Within r2SCAN+rVV10, C8H6Cd2I4N4 (P21/c) is found to have a 1s orbital population per H atom (occupied states) of 0.6, a centroid of the occupied H 1s PDOS (E_VBM = 0) of -6.59 eV, a 5p orbital population per I atom (occupied states) of 5.6 and a centroid of the occupied I 5p PDOS (E_VBM = 0) of -1.06 eV.
Within r2SCAN+rVV10, C3H9Cl3N2Si (P21/c) is found to have a 2p orbital population per C atom (occupied states) of 3.2, a centroid of the occupied C 2p PDOS (E_VBM = 0) of -5.02 eV, a 3p orbital population per Cl atom (occupied states) of 5.4 and a centroid of the occupied Cl 3p PDOS (E_VBM = 0) of -3.38 eV.
Within r2SCAN, the Sc-Hf-Al compound Sc3HfAl8 (R3m) is found to have a 3d orbital population per Sc atom (occupied states) of 1.9, an occupied Sc 3d band center relative to the Fermi level of -1.47 eV, a 5d orbital population per Hf atom (occupied states) of 3.2, an occupied Hf 5d band center relative to the Fermi level of -1.76 eV, a 3p orbital population per Al atom (occupied states) of 2.4 and an occupied Al 3p band center relative to the Fermi level of -3.54 eV.
Within r2SCAN, K2WO2F4 (C2/m) is found to have a 2p orbital population per F atom (occupied states) of 5.6 and a centroid of the occupied F 2p PDOS (E_VBM = 0) of -4.21 eV.